First-principles data

Calculations on hole transport in FePS (P2$_{1}$/c, monoclinic) with HSE06 + SOC yield a Seebeck coefficient S at T = 300 K and doping concentration 1e+18 cm⁻³ of 509 uV/K, a Seebeck coefficient S at T = 300 K and doping concentration 1e+19 cm⁻³ of 313 uV/K, a Seebeck coefficient S at T = 300 K and doping concentration 1e+20 cm⁻³ of 136 uV/K and a Seebeck coefficient S at T = 300 K and doping concentration 1e+21 cm⁻³ of 66 uV/K.